{"compound": "BiVSe4", "space_group": "Cm", "method": "PBE+D3(BJ)", "formation energy [eV atom⁻¹]": -0.31}
{"compound": "IrCoSi4", "space_group": "P4/mmm", "method": "PET-OMat-S (machine-learned potential)", "formation energy [eV atom⁻¹]": -0.46}
{"compound": "MgZn4CdO6", "space_group": "P3m1", "method": "PBEsol+D3(BJ)", "remark": "doubtful: it includes the strain energy of another functional's geometry", "formation energy [eV atom⁻¹]": -1.58}
{"compound": "ScNbO4", "space_group": "I-4m2", "method": "r2SCAN+rVV10", "remark": "doubtful: it includes the strain energy of another functional's geometry", "formation energy [eV atom⁻¹]": -3.40}
{"compound": "VPtNi", "space_group": "Pmmm", "method": "r2SCAN", "remark": "doubtful: it includes the strain energy of another functional's geometry", "formation energy [eV atom⁻¹]": -0.44}
{"compound": "cubic perovskite KCoF3", "method": "LDA", "formation energy [eV atom⁻¹]": -2.44}
{"compound": "alpha-LiSiNO", "method": "PBEsol", "formation energy [eV atom⁻¹]": -1.97}
{"compound": "BiSbSe2Br2", "space_group": "P21/m", "method": "PBE+D3", "formation energy [eV atom⁻¹]": -0.60}
{"compound": "ZrTi3Si4", "space_group": "Pm", "method": "rSCAN", "remark": "doubtful: it includes the strain energy of another functional's geometry", "formation energy [eV atom⁻¹]": -0.83}
{"compound": "CoV2", "space_group": "Fm-3m", "method": "RPBE", "formation energy [eV atom⁻¹]": 0.40}
{"compound": "W3Ag", "space_group": "R-3m", "method": "PBE", "remark": "doubtful: it includes the strain energy of another functional's geometry", "formation energy [eV atom⁻¹]": 0.49}
{"compound": "IrCu2Al3", "space_group": "Fmm2", "method": "PET-OMat-S (machine-learned potential)", "formation energy [eV atom⁻¹]": -0.28}